Calculated properties

We ran ωB97M-V/C-PCM//B3LYP-D4 on the aqueous cleavage of the Si-O bond of Si(OH)2-O in the ring Si(OH)2O(SiH2O)4 (a cluster model of SiO2) by OH⁻ with N(CH3)4⁺ (explicit solvation by 3 extra waters, 1 molar etchant in preassociated form, associative channel) (remark: this method missed its lab check) and found that its G_rel of the reactant complex (RC) at 25 °C, with the infinitely separated reactants set to zero is -35.9 kJ/mol, its first transition-state free energy with respect to infinitely separated reactants (silicon–oxygen bond formation and hydrogen transfer, 25 °C) is 15.9 kJ/mol, its free energy ΔG of the reaction intermediate referenced to infinitely separated reactants (adduct, 25 °C) is -19.7 kJ/mol, its G_rel(TS2) at 25 °C (Si–O bond rupture, isolated reactants = 0) is 4.1 kJ/mol and its Gibbs free energy of the product complex relative to the separated reactants at 25 °C is -39.2 kJ/mol.
When the aqueous cleavage of the Si-Si bond of Si(SiH3)2F-SiH3 (a cluster model of silicon) by OH⁻ with N(CH3)4⁺ (3 further explicit waters, etchant at 1 mol/L, its parts already together, associative path) is calculated with ωB97M-V/C-PCM//B3LYP-D4 (remark: this method missed its lab check), the G_rel of the reactant complex (RC) at 25 °C, with the infinitely separated reactants set to zero is 15.7 kJ/mol, the free energy ΔG of the reaction intermediate referenced to infinitely separated reactants (adduct, 25 °C) is -18.5 kJ/mol, the ΔG(TS2) vs. separated reactants (Si-Si breaks, H transfer, 25 °C) is 0.6 kJ/mol and the Gibbs free energy of the product complex relative to the separated reactants at 25 °C is -113.6 kJ/mol.
When HCl-induced splitting of Sn(OH)2F-OSn(OH)3 (SnO2 model cluster) at its Sn–O bond under aqueous conditions (route starting with metal binding of the new group, in 1 M pre-associated etchant with 3 extra explicit solvent waters) is calculated with LC-ωPBE-D3(BJ)/SMD//B3LYP-D4 (remark: this method missed its lab check; includes the metal's uptake of water; the metal may hold too few waters; forms with a further bridge, which can be much lower, were left out), the G_rel of the reactant complex (RC) at 25 °C, with the infinitely separated reactants set to zero is -98.2 kJ/mol, the free energy of the Sn–Cl bond-forming transition state TS1 relative to the isolated reactants at 25 °C is -79.8 kJ/mol, the Gibbs energy with respect to the infinitely separated reactants of the intermediate with the bond intact and a new group other than water coordinated to the metal at 25 °C is -146.0 kJ/mol, the G_rel(TS2) at 25 °C (Sn–O bond rupture, isolated reactants = 0) is -95.7 kJ/mol and the Gibbs free energy of the product complex relative to the separated reactants at 25 °C is -116.8 kJ/mol.
When NH3-assisted hydrolysis of the Ge-H bond in Ge(SiH3)3-H, a SiGe cluster model, in water (3 extra explicit H2O, [etchant] = 1 M, direct route, no adduct) is calculated with LC-ωPBE-D3(BJ)/SMD//B3LYP-D4 (remark: this method missed its lab check), the G_rel of the reactant complex (RC) at 25 °C, with the infinitely separated reactants set to zero is 23.9 kJ/mol, the free energy barrier measured from the isolated reactants at 25 °C for forming Ge–O and breaking Ge–H with H transfer is 144.9 kJ/mol and the Gibbs free energy of the product complex relative to the separated reactants at 25 °C is 37.0 kJ/mol.
We ran PBE0-D3(BJ)/SMD//B3LYP-D4 on the aqueous oxidation of the Ge-Ge bond of Ge(OGeH3)2(GeH3)-GeH3 (a cluster model of germanium under its native oxide) by peracetic acid (3 additional explicit water molecules, 1 M etchant, stepwise oxidation) (remark: this method missed its lab check) and found that its G_rel of the reactant complex (RC) at 25 °C, with the infinitely separated reactants set to zero is 10.8 kJ/mol, its Gibbs free energy of the first transition state (Ge-O bond formation and 4 H transfers) relative to the separated reactants at 25 °C is 69.4 kJ/mol, its free energy ΔG of the reaction intermediate referenced to infinitely separated reactants (adduct, 25 °C) is 36.8 kJ/mol, its ΔG of the second saddle point relative to separated reactants, 2 new Ge-O bonds, Ge-Ge and O-O bond rupture, 25 °C is 87.3 kJ/mol and its Gibbs free energy of the product complex relative to the separated reactants at 25 °C is -354.2 kJ/mol.
When SiH(GeH3)2-H + H2O2 + HF in water, oxidation at the Si-H bond (cluster model of SiGe) (3 extra explicit H2O, preassociated etchant at 1 mol/L, multistep oxidation) is calculated with ωB97M-V/C-PCM//B3LYP-D4 (remark: this method missed its lab check), the G_rel of the reactant complex (RC) at 25 °C, with the infinitely separated reactants set to zero is 40.2 kJ/mol, the first transition-state free energy with respect to infinitely separated reactants (silicon–oxygen bond formation and hydrogen transfer, 25 °C) is 145.1 kJ/mol, the free energy ΔG of the reaction intermediate referenced to infinitely separated reactants (adduct, 25 °C) is 118.4 kJ/mol, the relative free energy ΔG of transition state 2 (H–O formation with rupture of Si–H and O–O) at 25 °C with the separated reactants taken as zero is 145.6 kJ/mol and the Gibbs free energy of the product complex relative to the separated reactants at 25 °C is -387.0 kJ/mol.
When acid hydrolysis of the W–O bond in the WO3 cluster model WO2(OH)-OWO2OH by aqueous H3O⁺ (3 extra explicit H2O, [etchant] = 1 M, hydrolysis pathway) is calculated with ωB97M-V/C-PCM//B3LYP-D4 (remark: this method missed its lab check; includes the metal's uptake of water; the metal may hold too few waters; forms with a further bridge, which can be much lower, were left out), the G_rel of the reactant complex (RC) at 25 °C, with the infinitely separated reactants set to zero is -52.8 kJ/mol, the relative Gibbs free energy of the W–O cleavage TS at 25 °C (separated reactants = 0) is 7.4 kJ/mol and the Gibbs free energy of the product complex relative to the separated reactants at 25 °C is -13.1 kJ/mol.
When ClO⁻ oxidation of the silicon–hydrogen bond of Si(OH)3-H in aqueous medium (3 additional explicit water molecules, 1 M etchant, stepwise oxidation) is calculated with ωB97M-V/C-PCM//B3LYP-D4 (remark: this method missed its lab check), the G_rel of the reactant complex (RC) at 25 °C, with the infinitely separated reactants set to zero is 1.7 kJ/mol, the free energy of the Si–O bond-forming transition state TS1 relative to the isolated reactants at 25 °C is 32.6 kJ/mol, the free energy ΔG of the reaction intermediate referenced to infinitely separated reactants (adduct, 25 °C) is 26.0 kJ/mol, the free-energy barrier height of TS2 vs. free reactants (H–O made, Si–H and O–Cl broken), 25 °C is 67.7 kJ/mol and the Gibbs free energy of the product complex relative to the separated reactants at 25 °C is -431.9 kJ/mol.
When Si–O bond cleavage in Si(OSiH3)F2-OSiH3 (a cluster model of SiO2) by HF2⁻ in aqueous solution (+1 explicit H2O, [etchant] = 1 M, associative route) is calculated with r2SCAN-D4/SMD//B3LYP-D4 (remark: this method missed its lab check; with so few waters the separated reactants lie too high, so the etchant seems too reactive), the G_rel of the reactant complex (RC) at 25 °C, with the infinitely separated reactants set to zero is 15.0 kJ/mol, the free energy of the Si–F bond-forming transition state TS1 relative to the isolated reactants at 25 °C is 17.2 kJ/mol, the free-energy difference at 25 °C (first intermediate, an adduct, minus separated reactants) is -2.6 kJ/mol, the Gibbs energy of the Si–O bond-forming transition state (TS2) at 25 °C measured from the reactants at infinite separation is 21.6 kJ/mol, the free energy of intermediate 2 (an adduct) with respect to the isolated reactants at 25 °C is 21.9 kJ/mol and the free-energy change from the separated reactants to the third transition state at 25 °C (breaking of the Si-O bond and transfer of 2 H) is 29.1 kJ/mol.
We ran ωB97M-V/C-PCM//B3LYP-D4 on the H2C2O4-mediated scission of the Al–O bond of the Al2O3 cluster model Al(OH)2(H2O)-OAl(OH)2(H2O) in water (microsolvated by 3 extra waters, 1 mol/L etchant, metal binds the entering ligand first) (remark: this method missed its lab check; includes the metal's uptake of water; the metal may hold too few waters; forms with a further bridge, which can be much lower, were left out) and found that its G_rel of the reactant complex (RC) at 25 °C, with the infinitely separated reactants set to zero is -58.9 kJ/mol, its free energy of the Al–O bond-forming transition state TS1 relative to the isolated reactants at 25 °C is -9.9 kJ/mol, its free-energy difference at 25 °C (first intermediate, with the bond intact and a non-water entering group attached to the metal, minus separated reactants) is -79.6 kJ/mol and its Gibbs energy of the Al–O bond-forming transition state (TS2) at 25 °C measured from the reactants at infinite separation is -43.8 kJ/mol.
When Si–N bond cleavage in Si(CH3)2(NH2)-NHSiH3 (a cluster model of SiCN) by H2PO4⁻ in aqueous solution (3 extra explicit H2O, [etchant] = 1 M, associative pathway) is calculated with r2SCAN-D4/SMD//B3LYP-D4 (remark: this method missed its lab check), the G_rel of the reactant complex (RC) at 25 °C, with the infinitely separated reactants set to zero is 1.2 kJ/mol, the free energy of the Si–O bond-forming transition state TS1 relative to the isolated reactants at 25 °C is 39.0 kJ/mol, the free-energy difference at 25 °C (first intermediate, an adduct, minus separated reactants) is -2.2 kJ/mol, the relative Gibbs energy of TS2 (hydrogen transfer, 25 °C, separated reactants as zero) is 9.3 kJ/mol, the free energy of intermediate 2 (an adduct) with respect to the isolated reactants at 25 °C is -8.0 kJ/mol and the Gibbs free energy of TS3 (Si-N bond cleavage) relative to the separated reactants at 25 °C is -1.1 kJ/mol.
When the aqueous cleavage of the Si-Si bond of Si(OH)3-SiH2F (a cluster model of silicon) by OH⁻ (3 further explicit waters, etchant at 1 mol/L, associative path) is calculated with LC-ωPBE-D3(BJ)/SMD//B3LYP-D4 (remark: this method missed its lab check), the G_rel of the reactant complex (RC) at 25 °C, with the infinitely separated reactants set to zero is -13.4 kJ/mol, the first transition-state free energy with respect to infinitely separated reactants (silicon–oxygen bond formation and hydrogen transfer, 25 °C) is 35.2 kJ/mol, the free-energy difference at 25 °C (first intermediate, an adduct, minus separated reactants) is 10.1 kJ/mol, the ΔG(TS2, Si–Si cleavage) vs. separated reactants at 25 °C is 38.8 kJ/mol, the ΔG of the second intermediate vs. separated reactants (bond broken, new group bound to the center, 25 °C) is -6.3 kJ/mol and the TS3 free energy referenced to the free reactants (H transfer, 25 °C) is -5.7 kJ/mol.
When Mo–O bond cleavage in MoO2(OH)-OMoO2OH (a cluster model of MoO3) by OH⁻ in aqueous solution (4 extra explicit H2O, [etchant] = 1 M, hydrolysis pathway) is calculated with ωB97M-V/SMD//B3LYP-D4 (remark: this method missed its lab check; includes the metal's uptake of water; the metal may hold too few waters; forms with a further bridge, which can be much lower, were left out), the G_rel of the reactant complex (RC) at 25 °C, with the infinitely separated reactants set to zero is -93.7 kJ/mol, the relative Gibbs free energy of the Mo–O cleavage TS at 25 °C (separated reactants = 0) is -55.6 kJ/mol and the Gibbs free energy of the product complex relative to the separated reactants at 25 °C is -72.3 kJ/mol.
When N(CH3)4⁺-assisted Ge–Si cleavage by aqueous OH⁻ in the GeH3-SiH3 model of SiGe (3 more waters included explicitly, 1 mol dm⁻³ etchant with its components already associated, proceeds directly with no adduct) is calculated with r2SCAN-D4/SMD//B3LYP-D4 (remark: this method missed its lab check), the G_rel of the reactant complex (RC) at 25 °C, with the infinitely separated reactants set to zero is 28.0 kJ/mol, the Gibbs energy at 25 °C of transition state 1 (Ge–O formation with Ge–Si scission) with respect to the infinitely separated reactants is 109.9 kJ/mol, the ΔG of the intermediate vs. separated reactants (bond broken, new group bound to the center, 25 °C) is 99.8 kJ/mol, the relative Gibbs energy of TS2 (hydrogen transfer, 25 °C, separated reactants as zero) is 99.0 kJ/mol and the Gibbs free energy of the product complex relative to the separated reactants at 25 °C is 20.0 kJ/mol.
We ran PBE0-D3(BJ)/SMD//B3LYP-D4 on the aqueous cleavage of the Si-Si bond of Si(OH)3-SiH2CH3 (a cluster model of carbon-doped silicon) by F⁻ (3 extra explicit H2O, [etchant] = 1 M, associative pathway) (remark: this method missed its lab check) and found that its G_rel of the reactant complex (RC) at 25 °C, with the infinitely separated reactants set to zero is 12.1 kJ/mol, its free energy of the Si–F bond-forming transition state TS1 relative to the isolated reactants at 25 °C is 46.2 kJ/mol, its free-energy difference at 25 °C (first intermediate, an adduct, minus separated reactants) is 39.5 kJ/mol, its ΔG(TS2, Si–Si cleavage) vs. separated reactants at 25 °C is 78.0 kJ/mol, its ΔG of the second intermediate vs. separated reactants (bond broken, new group bound to the center, 25 °C) is 48.1 kJ/mol and its Gibbs free energy of the product complex relative to the separated reactants at 25 °C is -72.5 kJ/mol.
We ran ωB97M-V/C-PCM//B3LYP-D4 on the aqueous cleavage of the Si-Si bond of SiH(OSiH3)2-SiH3 (a cluster model of silicon's native oxide) by water (helped by H3PO4) (3 extra explicit H2O, [etchant] = 1 M, associative pathway) (remark: this method missed its lab check) and found that its G_rel of the reactant complex (RC) at 25 °C, with the infinitely separated reactants set to zero is 39.5 kJ/mol, its first transition-state free energy with respect to infinitely separated reactants (silicon–oxygen bond formation and hydrogen transfer, 25 °C) is 93.7 kJ/mol, its free energy ΔG of the reaction intermediate referenced to infinitely separated reactants (adduct, 25 °C) is 82.6 kJ/mol, its Gibbs free energy change from the separate reactants to transition state 2 (Si–Si bond rupture with 2 H transfers) at 25 °C is 118.6 kJ/mol and its Gibbs free energy of the product complex relative to the separated reactants at 25 °C is -88.4 kJ/mol.